{"formula": "C₅TaW₄", "sg": "P-6m2", "xc": "DFT (r2SCAN)", "remark": "doubtful: it includes the strain energy of another functional's geometry", "formation energy [eV per atom]": -0.2}
{"formula": "BaGa2O4", "sg": "Cc", "xc": "DFT (PBEsol)", "formation energy [eV per atom]": -2.3}
{"formula": "akimotoite (magnesium metasilicate)", "sg": "R-3", "xc": "DFT (PBE)", "formation energy [eV per atom]": -2.7, "expt.": "formation enthalpy -1509 kJ/mol (akimotoite, 298 K)"}
{"formula": "O₇ScSi₂Y", "sg": "C2", "xc": "MACE-MPA-0 (machine-learned potential)", "formation energy [eV per atom]": -3.4}